With r2SCAN, we obtain for Mn2InGe in P4/mmm (remark: doubtful: it relaxed to a cell whose proportions differ from the given one's by over 8%) a longitudinal speed of sound in a polycrystal of 2.945 km/s, a transverse speed of sound in a polycrystal of 1.233 km/s and an elastic Debye temperature of 161.2 K. Calculations on Sc2 Te4 Ti1 in Cmmm, no. 65 with PBEsol yield a longitudinal speed of sound in a polycrystal of 4.034 km/s, a transverse speed of sound in a polycrystal of 2.343 km/s and an elastic Debye temperature of 260.0 K. Calculations on In2 N1 Zn6 in Fm3̄m, no. 225 with PET-OMat-S (machine-learned potential) yield a longitudinal speed of sound in a polycrystal of 3.109 km/s, a transverse speed of sound in a polycrystal of 0.975 km/s and an elastic Debye temperature of 129.9 K. With PBEsol, we obtain for Ag3 Cu1 Sc4 in Im3̄m, no. 229 a longitudinal speed of sound in a polycrystal of 4.678 km/s, a transverse speed of sound in a polycrystal of 2.303 km/s and an elastic Debye temperature of 289.9 K. Calculations on Ag1 Au1 Cs2 S4 Ti1 in C222, no. 21 with PBEsol yield a longitudinal speed of sound in a polycrystal of 3.205 km/s, a transverse speed of sound in a polycrystal of 1.819 km/s and an elastic Debye temperature of 202.2 K. Calculations on Al9 Ti2 Y1 in P3̄m1, no. 164 with r2SCAN yield a longitudinal speed of sound in a polycrystal of 7.433 km/s, a transverse speed of sound in a polycrystal of 4.461 km/s and an elastic Debye temperature of 576.0 K. Calculations on Ag1 La1 Mg2 in F4̄3m, no. 216 with SevenNet-l3i5 (machine-learned potential) yield a longitudinal speed of sound in a polycrystal of 3.571 km/s, a transverse speed of sound in a polycrystal of 1.677 km/s and an elastic Debye temperature of 191.7 K. Calculations on La3 Mg1 O1 in Pm3̄m, no. 221 with PBEsol yield a longitudinal speed of sound in a polycrystal of 4.262 km/s, a transverse speed of sound in a polycrystal of 2.413 km/s and an elastic Debye temperature of 270.8 K. With optB88-vdW, we obtain for LiPd2H in Fd-3m a longitudinal speed of sound in a polycrystal of 3.783 km/s, a transverse speed of sound in a polycrystal of 1.204 km/s and an elastic Debye temperature of 163.5 K. With PBEsol, we obtain for Mo1 Ni1 Pt2 in P4/mmm, no. 123 a longitudinal speed of sound in a polycrystal of 5.001 km/s, a transverse speed of sound in a polycrystal of 2.522 km/s and an elastic Debye temperature of 349.4 K. Calculations on Co1 Ir1 Mg1 Zr1 in F4̄3m, no. 216 with MACE-MPA-0 (machine-learned potential) yield a longitudinal speed of sound in a polycrystal of 4.801 km/s, a transverse speed of sound in a polycrystal of 2.482 km/s and an elastic Debye temperature of 328.4 K. With PET-OMat-S (machine-learned potential), we obtain for TaTiWMo in F-43m a longitudinal speed of sound in a polycrystal of 4.309 km/s, a transverse speed of sound in a polycrystal of 1.531 km/s and an elastic Debye temperature of 203.6 K. With PBEsol, we obtain for S1 Se5 Y4 in P1̄, no. 2 a longitudinal speed of sound in a polycrystal of 4.265 km/s, a transverse speed of sound in a polycrystal of 2.462 km/s and an elastic Debye temperature of 270.9 K. With PET-MAD-S 1.6 (machine-learned potential), we obtain for As1 Nb1 Ru1 in F4̄3m, no. 216 a longitudinal speed of sound in a polycrystal of 5.505 km/s, a transverse speed of sound in a polycrystal of 2.729 km/s and an elastic Debye temperature of 350.5 K. Calculations on Mg2 S1 Te3 Zn2 in Pmm2, no. 25 with PBEsol yield a longitudinal speed of sound in a polycrystal of 3.969 km/s, a transverse speed of sound in a polycrystal of 1.992 km/s and an elastic Debye temperature of 219.5 K. Calculations on TiZnAl in Immm with PBEsol yield a longitudinal speed of sound in a polycrystal of 6.800 km/s, a transverse speed of sound in a polycrystal of 4.163 km/s and an elastic Debye temperature of 553.7 K.